First-principles data

r2SCAN predicts that Ra2MgMoO6 (P63mc) has a V/N of 14.5 Å3/atom.

r2SCAN gives Na2WTcO6 (P21/m) a ρ of 6.27 g/cm^3, an energy relative to the most stable decomposition products of 19 meV atom⁻¹ and a cohesive energy of the solid of 5.46 eV/atom.

PBE gives V2SiB2 (Pmmn) (no spin) an enthalpy of formation of -0.69 eV/atom.

a study of an altermagnet's splitting in HSE06 (with r²SCAN+rVV10's k-mesh correction) predicts that TiCl2F (P42/mmc) has an average altermagnetic splitting ⟨ΔE⟩ from HSE06 of 0.102 eV.